Simulation summary

With PET-OMAD-S (machine-learned potential), we obtain for tetragonal SnPb₂SiAs₄ (I4̄, No. 82) (on the lattice of Cd2SnSiAs4) a lowest optical phonon frequency at Γ (imaginary shown as negative) of -65.54 cm⁻¹.
Calculations on cubic indium(III) phosphate (F4̄3m, No. 216) with DFT-r2SCAN yield a lowest optical phonon frequency at Γ (imaginary shown as negative) of -118.7 cm⁻¹.
Calculations on cubic cadmium peroxide with r²SCAN+D3(BJ) yield a lowest optical phonon frequency at Γ (imaginary shown as negative) of 80.08 cm⁻¹, an average electronic part of the relative permittivity of 3.888, a zero-frequency electronic refractive index (directional average) of 1.972 and an extraordinary minus ordinary refractive index of 0.000.
Calculations on tetragonal CuLuOS (P4/nmm, No. 129) (at 5 GPa) with DFT-r2SCAN yield a lowest optical phonon frequency at Γ (imaginary shown as negative) of 55.64 cm⁻¹, an average electronic part of the relative permittivity of 6.734 and a zero-frequency electronic refractive index (directional average) of 2.595.